Calculated properties

Formula & Space group & System & Functional & Remark & Result \\
\hline
GeAsSe & #52 & B$_{\mathrm{Se}}$, optimal growth conditions for doping, B at -0.23 eV and Se at -0.5 eV on a chemical-potential scale where the pure elements are 0 & r2SCAN+rVV10 with HSE06 band edges & not checked against measurements & formation energy E$_f$ of the defect with charge +3 for a Fermi level at the top of the valence band 2.33 eV; formation energy E$_f$ of the defect with charge +2 for a Fermi level at the top of the valence band 2.55 eV; formation energy E$_f$ of the defect with charge +1 for a Fermi level at the top of the valence band 1.91 eV \\
centrosymmetric orthorhombic (Pbcn) HfO$_2$ with La dopants on 3.12% and V dopants on 3.12% of the metal sites & - & zero pressure, one Hf$_{30}$LaVO$_{64}$ SQS & DFT-r2SCAN & not checked against measurements & energy referenced to the polar Pca21 structure 4.5 meV per formula unit \\
the reaction CH2CHCHCH* → CH2CHCCH* + H* on Rh(100) & - & - & r2SCAN+rVV10//rev-vdW-DF2 & not checked against measurements & reaction energy with each species adsorbed separately -0.44 eV \\
the reaction COOH* → CO* + OH* on Si-terminated ZrSi2(021) (axes c < a < b) & - & - & rev-vdW-DF2 & not checked against measurements & reaction energy with each species adsorbed separately -0.75 eV \\
GaP(110) slab, otherwise clean & - & reaction AsH3(g) + CH3* → AsH2* + CH4(g) (exchange with a surface group; the molecule's H atom bonds to the surface group's C atom, and the rest of the molecule stays on the surface) at a surface Ga atom, next to one H-capped P atom, supercell area 1.25 nm² & HSE06-D3(BJ)//r2SCAN+rVV10 & its k-points omit Γ, so the gap may be too wide & theoretical electronic gap of the thin slab model with its surface states prior to the reaction step 2.38 eV; pre-reaction HOMO level of the slab relative to E$_{vac}$ -5.88 eV; lowest unoccupied eigenvalue of the slab prior to the step (E$_{vac}$ = 0) -3.49 eV; theoretical energy gap of the thin slab including surface states at the reaction's saddle point 2.48 eV; theoretical energy gap of the reacted thin slab including surface states once any gaseous product has left 2.35 eV; top of the slab's occupied states referenced to vacuum after the step once any gaseous product has left -5.99 eV \\
hydroxylated wz-ZnO(10$\bar{1}$0) surface bearing 3.0 terminal and 3.0 bridging OH plus 3.0 H$_2$O per nm² & - & reaction O-H* + AlMe3 → O-AlMe2* + CH4 (first ligand exchange), periodic surface cell, 1.34 nm² & rev-vdW-DF2//r2SCAN+rVV10 & r2SCAN+rVV10 missed its lab check on barriers & activation barrier relative to the adsorbed state 0.46 eV; transition state energy with respect to the isolated reactants -0.82 eV; reverse barrier from the adsorbed products 2.21 eV \\
TiSi$_2$ & #180 & C40, [$\bar{1}$2$\bar{1}$0](0001) shear, all other σ$_{ij}$ = 0 & RPBE & not checked against measurements; in r2SCAN an instability sets in before the peak & engineering shear strain γ at the ideal shear strength 26.7 % \\
tetragonal SrTiO3 & I4/mcm & Pt on Ti's site, charge +1, spin 1/2, about C1 symmetry & DD-PBE0 on HSE06 geometries & some of the distortion may be the host's own & total net spin on oxygen atoms 0.58 electrons; total net spin on platinum atoms 0.43 electrons; total net spin on strontium atoms 0.01 electrons; total net spin on titanium atoms -0.01 electrons \\
bare Cu(111) & - & C atom (in C5H5Co; bonded to H, 2 C and Co; one of 5 alike) of the adsorbed product of the step Co(C5H5)(CO)* → Co(C5H5)* + CO* (earlier: CoCp(CO)2 dissociates at its bond to CO), coverage 1.14 per nm² & r2SCAN ΔSCF on r2SCAN+rVV10 geometries & its lab check passed, but had no case like this; may be in another magnetic state; the product may have lower forms & C 1s binding energy (referenced to the Fermi level, calibrated to one measured line) 283.98 eV \\
OH-terminated SiO$_2$(101) (α-cristobalite, single silanols, 4.9 OH nm⁻²) & - & etch step (*O)3SiF + Cl2(g) → (*O)2SiClF + *OCl (Cl2 breaking the Si-O back bond), supercell cross-section 1.63 nm² & HSE06-D3(BJ)//r2SCAN+rVV10 with a CCSD(T) cluster correction & not checked against measurements & pre-reaction adsorption energy (negative = favorable) -0.35 eV; E(product) − E(separated reactants) 2.00 eV \\
gas-phase dissociative electron attachment e⁻ + BMe2(NC4H8) → BMe2 + NC4H8⁻ & - & ligand: pyrrolidino & CCSD(T)//ωB97X-D3(BJ) & not checked against measurements & E$_{th}$ (thermochemical, 0 K) 4.75 eV \\
clean Ru(10$\bar{1}$0) surface after uptake of 6.5 Br atoms/nm² & - & reaction 1/2 Br2(g) → Br(surface), 0.92 nm^2 surface supercell & r2SCAN+rVV10 & this method missed its lab check; r2SCAN+rVV10's magnetism here may be an artefact & mean differential reaction energy over the range from zero to this coverage -2.55 eV; mean reaction energy between 4.4 nm⁻² and this coverage -2.15 eV \\